## clean AlN(10-10), surface Al atom (bonded to 3 N, and to F of the adsorbate; 0.1 Å below the adsorbate-free surface's top heavy atom) beside intact adsorbed octafluorocyclobutane, adsorbed at an areal density of 1.08/nm²
r²SCAN+rVV10 results
d_min(Al–N): 1.77 Å
length of the longest aluminum–nitrogen bond: 1.85 Å
aluminum–fluorine bond distance to the adsorbate: 2.15 Å